Computed values

[r²SCAN+rVV10] hydroxylated bixbyite In2O3(111) substrate with 3.4 × 10¹⁴ bridging OH groups/cm², surface In atom (bonded to 5 O, and to S of the adsorbate; 1.4 Å below the adsorbate-free surface's top heavy atom; one of 2 alike) beside the adsorbed product of the step OH* + H2S → SH* + H2O, coverage 0.56 × 10¹⁴ cm⁻² (remark: the product may have lower forms): shortest bond length In-O = 2.14 Å, longest bond length In-O = 2.30 Å, bond length In-S (to the adsorbate) = 2.73 Å